First-principles data

At the r2SCAN+SOC level, Ti₄NbGa₃(100) surface (space group I4/mmm) (10.9 Å slab) shows a calculated VBM–CBM gap of 0.00 eV.

At the rev-vdW-DF2 level, CaRuIrSi₂(100) surface (space group I4̄m2) (6.2 Å slab) shows a calculated VBM–CBM gap of 0.00 eV.

According to PBEsol+DMFT, Hf3Pd2In3 (space group P-62m) has a calculated VBM–CBM gap of 0.00 eV.

At the HISS level, NbW₂(010) surface (space group Cmmm) (13.5 Å slab) shows a calculated VBM–CBM gap of 0.00 eV.